Compound; Space group; Case; Functional; Remark; Hole mass (harmonic mean over directions) [m_e]
ScGa2AlO6; Cm; +1.5% biaxial strain in the (100) plane; DFT-PBE; doubtful; 2.451